Simulation summary

1. ordered GeS<sub>0.5</sub>Te<sub>0.5</sub> (space group Pmc2<sub>1</sub>), sheet, 4 layers thick: optB88-vdW (remark: doubtful) electron effective mass m* 0.19 m₀
2. Ba2PbF6 (space group Immm): N12 electron effective mass m* 1.04 m₀
3. Cu2ZnSiS2Se2 (space group P1): AM05 electron effective mass m* 0.16 m₀
4. BaEu<sub>3</sub>H<sub>4</sub>Cl<sub>4</sub> (space group I4mm): HSE06 hybrid DFT electron effective mass m* 0.54 m₀
5. Mn2SnF6 (space group P-31m): r²SCAN+rVV10 electron effective mass m* 0.62 m₀
6. W2S2SeTe (space group Cm), sheet, 2 layers: MS-B86bl electron effective mass m* 0.43 m₀
7. In<sub>2</sub>GaAl<sub>2</sub>As<sub>5</sub> (space group C2): DFT-LDA electron effective mass m* 0.04 m₀
8. BaAlSnH (space group P3m1): vdW-DF-cx electron effective mass m* 0.36 m₀
9. ZrSnSe<sub>4</sub> (space group P2<sub>1</sub>/m), sheet, 2 layers thick: rVV10 electron effective mass m* 0.55 m₀
10. Sr<sub>3</sub>CoC<sub>3</sub>PN<sub>2</sub> (space group Pm): r2SCAN meta-GGA electron effective mass m* 1.10 m₀
11. CsCdAs (space group P4/nmm): r2SCAN meta-GGA electron effective mass m* 0.24 m₀
12. TeSe<sub>2</sub> (space group C2), sheet, 5 layers thick: r²SCAN+D3(BJ)+SOC (remark: doubtful) electron effective mass m* 0.23 m₀
13. Zn<sub>3</sub>SiGe<sub>2</sub>P<sub>6</sub> (space group C2): DFT (PBEsol) electron effective mass m* 0.18 m₀
14. Be<sub>4</sub>SiC<sub>3</sub>N<sub>8</sub> (space group C2): r2SCAN meta-GGA electron effective mass m* 0.40 m₀
15. GaAlS<sub>2</sub>Se (space group Cm): PBEsol+D3(BJ) electron effective mass m* 0.24 m₀
16. Ag<sub>2</sub>Al<sub>2</sub>S<sub>2</sub>TeSe (space group P1): DFT (PBEsol) electron effective mass m* 0.16 m₀
17. W<sub>2</sub>Mo<sub>3</sub>S<sub>4</sub>Se<sub>6</sub> (space group Cm): r²SCAN+D3(BJ)-ATM (remark: doubtful) electron effective mass m* 0.70 m₀
18. Zr2SSe3 (space group Pmn21): r²SCAN+D3(BJ) electron effective mass m* 0.64 m₀
19. ScSe2 (space group P-1): r²SCAN+D3(BJ) electron effective mass m* 0.46 m₀
20. Bi<sub>2</sub>SSeI<sub>2</sub> (space group Pm), sheet, 1-layer: rVV10 electron effective mass m* 0.25 m₀
21. B<sub>5</sub>P<sub>2</sub>AsBiSb (space group P1): HSE06 hybrid DFT electron effective mass m* 0.27 m₀
22. In<sub>4</sub>GaP<sub>4</sub>As (space group Imm2): AM05 electron effective mass m* 0.05 m₀
23. CsRbH<sub>2</sub>Br<sub>4</sub> (space group I422): vdW-DF-cx electron effective mass m* 0.35 m₀
24. H<sub>4</sub>NI (space group P4/nmm), sheet, 2 layers thick: HSE06+D3 electron effective mass m* 0.39 m₀
25. Zr<sub>3</sub>Pd<sub>4</sub>P<sub>2</sub>As<sub>2</sub> (space group I-42m): DFT (PBEsol) electron effective mass m* 0.47 m₀
26. CsMnInCl<sub>6</sub> (space group P312): optB88-vdW electron effective mass m* 1.30 m₀
27. Ga4SeS3 (space group C2/m), sheet, 1 layer: r²SCAN+D3(BJ) electron effective mass m* 0.24 m₀
28. Cs<sub>4</sub>Au<sub>4</sub>I<sub>7</sub>Br<sub>5</sub> (space group Cmm2): r2SCAN meta-GGA electron effective mass m* 0.12 m₀
29. B2Al3N5 (space group Imm2): DFT (PBEsol) (remark: doubtful) electron effective mass m* 0.40 m₀
30. Mg<sub>2</sub>VI<sub>6</sub> (space group C2/m), sheet, 1-layer: rVV10 electron effective mass m* 1.51 m₀
31. MoOCl<sub>4</sub> (space group I4): r²SCAN+rVV10 electron effective mass m* 1.97 m₀
32. Mg<sub>4</sub>Ge<sub>2</sub>SnSiN<sub>8</sub> (space group C2): DFT-LDA electron effective mass m* 0.25 m₀